Calculated properties

r2SCAN ΔSCF on HSE06 geometries run on GaN(0001)–Al₂O₃ interface structure, N atom (bonded to 4 Ga at 1.90 to 1.95 Å; 3.2 Å from the defect's centre; 1.7 Å into the GaN from the interface at the Ga face (0001) of GaN) at an N vacancy with added O (charge +1; 1.5 Å into the GaN from the interface at the Ga face (0001) of GaN) in a stack (remark: atoms' shifts narrowly missed their lab check; one small model of the interface; the glass has partly ordered) finished: ΔE_B(N 1s) relative to the same atom in the defect-free system = 0.50 eV